Simulation summary

Calculations on the reaction SiCl3* → SiCl2* + Cl* (further dissociation; following Si2Cl6 → SiCl3* + SiCl3*; the grafted Si is bonded to one O of the surface; SiCl3 = trichlorosilyl) on bare monoclinic HfO2(-111) (1.31 nm² cell) with transition-state theory on r²SCAN+rVV10 (remark: not checked against measurements) yield a decadic logarithm of the kinetic constant for passing over the barrier, k in s⁻¹, at 100 °C of 1.3, a decadic logarithm of the kinetic constant for passing over the barrier, k in s⁻¹, at 200 °C of 3.5, a decadic logarithm of the kinetic constant for passing over the barrier, k in s⁻¹, at 300 °C of 5.0 and a decadic logarithm of the kinetic constant for passing over the barrier, k in s⁻¹, at 400 °C of 6.0.